Calculated properties

RPA@r²SCAN gives Rh3CuLi2S6 [#148] (remark: doubtful: the cell and its end members may not have kept one structure) a mixing enthalpy with respect to P-3m1 LiRhS2 and P-3m1 CuRhS2 of -3.936 meV atom⁻¹.